Computed values

| Crystal | Symmetry | Case | Functional | Remark | Result |
|---|---|---|---|---|---|
| amorphous SiOₓ with x = 1.75 (modelled as Si40O70) | - | one H2 molecule, at one cell's bottleneck, in a ring of 7 Si and 6 O atoms, centred 2.45 Å from the nearest atom of the undisturbed glass, closest contact H to O 2.58 Å, at the transition state | r2SCAN+rVV10 | the glass is a bond-switching model | harmonic vibrational frequency of the guest's highest mode with the glass atoms frozen 4440 1/cm; 2nd highest guest harmonic frequency in the frozen-host approximation 570 1/cm; 3rd highest harmonic eigenfrequency of the guest with the glass immobilised 350 1/cm; 4th highest harmonic eigenfrequency of the guest with the glass immobilised 240 1/cm; 5th highest harmonic eigenfrequency of the guest with the glass immobilised 150 1/cm |
| bare (111) face of copper | - | pinacolborane adsorbed, A = 0.88 nm² per cell | RPBE//r2SCAN+rVV10 | not checked against measurements | molecular adsorption energy (negative if bound) 0.62 eV |
| rutile titania | P4₂/mnm, no. 136 | Ga-for-Ti substitution, charge -1, atom: O with 2 Ti at 1.90 to 1.94 Å and 1 Ga at 1.97 Å, 2.0 Å from the defect | HSE06 ΔSCF on r2SCAN geometries | such values missed their lab check | O 1s BE shift vs. pristine crystal -0.08 eV |
| CHCHCCHCH* fragmentation step giving CHCHC* + C₂H₂* on a θ-CuAl₂(001) slab terminated by Al | - | - | rev-vdW-DF2 | a much lower path may exist | C–C distance at the transition state (breaking bond) 2.04 Å; rigid-slab imaginary frequency at the first-order saddle point, given as a positive number 337 1/cm; net Bader charge of the adsorbate at the transition state -4.50 e; ΔZPE‡ (forward) -0.12 eV |
| pristine (1̄11) facet of m-HfO₂ | - | C atom (bonded to 3 H and C; 2.2 Å above the adsorbate-free surface's top heavy atom; one of 2 alike) of intact adsorbed GaEt3, coverage 0.76 × 10¹⁴ cm⁻² | HSE06 ΔSCF on r2SCAN+rVV10 geometries | its lab check passed, but had no case like this | C 1s core ionization energy (relative to the vacuum level of the surface with no adsorbate, calibrated using one experimental peak) 289.27 eV |
| MoSi2 | I4/mmm | free-standing 1.13 nm thick (110) film, 5 atomic layers, with 5.6 H atoms/nm² adsorbed in an ordered layer on the top face, 300 K, current along [1-1-1], by projection on atomic spheres | r2SCAN | - | relative contribution of adsorbed hydrogen to the ballistic conductance 0.4 %; fraction of the ballistic conductance carried by layer 1 from the top (Mo/Si) 47.2 %; fraction of the ballistic conductance carried by layer 2 from the top (Mo/Si) 4.5 %; fraction of the ballistic conductance carried by layer 3 from the top (Mo/Si) 5.2 %; fraction of the ballistic conductance carried by layer 4 from the top (Mo/Si) 6.5 %; fraction of the ballistic conductance carried by layer 5 from the top (Mo/Si) 36.2 % |
| B2 La3 N3 Ni2 | I4/mmm, no. 139 | geometry optimized at the r²SCAN level | PBEsol | - | a-axis ρ₀λ figure of merit in the constant-mean-free-path approximation 11.3 ×10⁻¹⁶ Ω m²; (ρ₀λ)_c, constant mean free path 32.2 ×10⁻¹⁶ Ω m²; ρλ product (constant mean free path, from the direction-averaged conductivity) 14.5 ×10⁻¹⁶ Ω m² |
| Zn(CH₃)₂ + HCOOH → Zn(HCOO)(CH₃) + CH₄ (gas-phase protonolysis) | - | - | ωB97X-D3(BJ) | - | reacting Zn-C bond length in reactant 1 1.94 Å; Mayer bond order of the reacting Zn-C bond in the first reactant 1.01; Hirshfeld charge q_Zn in reactant 1 0.48 e; length of the reacting H–O bond in the second reactant 0.97 Å; BO_Mayer(H–O) of the reacting bond in reactant 2 0.95 |
| (101)-oriented α-cristobalite SiO₂ with a single-silanol surface concentration of 4.9 × 10¹⁴ cm⁻² | - | O atom (in ClMoO2; bonded to Mo; accepting an H bond from O; one of 2 alike) of the adsorbed product of the step O-SiMe3* + MoO2Cl2 → O-MoO2Cl* + SiMe3Cl (earlier: SiMe3(NMe2) binds at O-H and loses NMe2 as HNMe2), coverage 0.61 × 10¹⁴ cm⁻² | r2SCAN+rVV10 | the product may have lower forms | O-Mo bond distance 1.70 Å; H···A hydrogen-bond length (accepted from O) 1.84 Å; height above the topmost non-hydrogen atom of the adsorbate-free surface 1.4 Å |
| interstitial H near the interface of SiO2 on Si(001) under 1.5% biaxial tension | - | 8.2 Å into the Si from interface 1, bonded to 2 Si at charge +1, bonded to 1 Si at charge -1 | HISS | one site in one model; a metastable level in HSE06; the same calculation in HSE06 missed its lab check | (+1/0) charge transition level above the Si VBM 0.97 eV; (0/-1) charge transition level above the Si VBM 0.96 eV |
| TiO₂ (anatase, 8 f.u.) with Ti partially replaced by 2 Al and 2 Sb | - | lowest-energy configuration found, relaxed to zero stress, space group C2/m, parent anatase axes with a ≤ b, single domain at 0 K and constant strain | LDA | the same calculation in r2SCAN+rVV10 missed its lab check | mean static relative permittivity 21.1; static dielectric tensor component ε_aa 22.3; ε_b(0) 28.0; static permittivity ε_c 13.2 |
| reaction Ti(C6H6)2(g) + Al(CH3)3(g) → TiAl(s) + 2 C6H6(g) + 3/4 C2H4(g) + 3/2 CH4(g) | - | - | optB88-vdW//rev-vdW-DF2 | this method missed its lab check, putting depositions too far uphill | reaction energy from total electronic energies -0.88 eV; free energy change of the reaction at 200 °C, 1 bar of each gas -1.97 eV; free energy change of the reaction at 300 °C, 1 bar of each gas -2.20 eV; free energy change of the reaction at 400 °C, 1 bar of each gas -2.43 eV |
| vapor-phase ligand metathesis of IrF₆ with Al(C₂H₅)₃ giving Ir(C₂H₅)F₅ and Al(C₂H₅)₂F | - | - | PBE0-D3(BJ)//ωB97X-D3(BJ) | not checked against measurements; strong spin-orbit coupling is left out | H(products) − H(reactants) at 298 K -222.0 kJ/mol |
| bare MgO(100) | - | one impact of a neutral 35 eV Ar atom, incident along the normal, on a line that passes 1.09 Å from O at the top and 1.11 Å from Mg at the top, slab at 0 K, at the moment of the greatest force on the projectile | PBEsol on r2SCAN geometries | not checked against measurements; one trajectory, not a mean | potential energy relative to the slab at rest and the projectile at infinity 13.76 eV |
| 4H-SiC | P63mc | Si on C's site next to a vacancy of C, 4H polytype, charge +1, spin 1/2, on the quasi-cubic site of C and the quasi-cubic site of C, about C1 symmetry, nucleus: Si with 3 C at 1.87 to 1.92 Å and 1 Si at 2.56 Å, 3.3 Å from the atom with the most spin | r2SCAN on HSE06 geometries | the isotropic part lacks core polarization | Fermi-contact hyperfine coupling a for silicon-29 -39.8 MHz; axial component b of the ²⁹Si hyperfine tensor (A∥ = a + 2b) -6.90 MHz |
| dissociation of adsorbed SiHI₃ into SiHI₂* and I* on Si-terminated C54 TiSi₂(111) | - | - | optB88-vdW//rev-vdW-DF2 | the same calculation in rev-vdW-DF2 missed its lab check | E_a from the adsorbed reactant 0.27 eV; transition-state energy relative to the gas-phase reactant -0.48 eV |